Task: estimate the LDA result for a N-on-O substitution in tetragonal rutile SnO₂ (1 out of 16) (remark: doubtful: it includes the strain energy of another functional's geometry).
Answer: substitution energy 4.44 eV

Q: What does PBE give for a (112̄0)-oriented surface of InAlPSb [#160] (4.3 Å slab)?
A: The mean distance to the nearest neighbour is 2.474 Å, the distance between the film's outermost nuclei is 3.270 Å and the shortest distance between two atoms is 2.312 Å.

Task: estimate the PBEsol result for the neutral Zn self-interstitial in Mg₃ZnS₄ [#221] (vs. pure elements, 32 atoms/cell).
Answer: formation energy 1.98 eV

Task: estimate the RPBE result for Ge substituting for In in CuInF4 [C2/m] (1 in 5) (remark: doubtful: it includes the strain energy of another functional's geometry).
Answer: substitution energy 0.46 eV

Q: What does PBEsol give for a neutral Sb-on-Al antisite defect (site 2 of 4) in Al₆As₃SbP₂ [#8] (vs. pure elements, 36 atoms/cell)?
A: The formation energy is 2.31 eV.

Q: What does LDA give for a neutral Li interstitial in hcp Li [P63/mmc] (48-atom cell)?
A: The density of states within about 0.4 eV of the Fermi level is 0.452 states/eV per atom.

Q: What does vdW-DF-cx give for Cl substituting for N (next to 6 Ti) in HfTi2N3 [P-3m1] (1 in 12) (remark: doubtful: it includes the strain energy of another functional's geometry)?
A: The substitution energy is 3.38 eV.

Q: What does r²SCAN give for FeTi₂S₄ [#12]?
A: The density of states within about 0.2 eV of the Fermi level is 0.482 states/eV per atom.

Q: What does r²SCAN give for a C-on-N substitution (next to 3 In and 1 Sc) in ScIn₂AlGa₂N₆ [#8] (1 out of 18)?
A: The lattice constant a is 12.27 Å, the lattice constant b is 3.310 Å, the lattice constant c is 7.998 Å, the mean distance from the doped site to its 4 nearest neighbours is 2.147 Å and the change in volume per atom is 0.562 %.

Task: estimate the PBE+D3(BJ) result for a Ti-on-Sb substitution in tetradymite-type Sb₂SeTe₂ [#166] (dopant: Ti, 7.14%).
Answer: lattice constant a 4.185 Å, lattice constant c 29.28 Å, mean distance from the doped site to its 6 nearest neighbours 2.735 Å and change in volume per atom -0.367 %

Q: What does PBEsol give for a (100)-oriented surface of HfZrO₄ [#65] (13.7 Å slab)?
A: The electron affinity is 3.80 eV.

Task: estimate the BLYP result for a (010)-oriented surface of Au₂O₃ [#43] (9.6 Å slab).
Answer: ionization potential 6.36 eV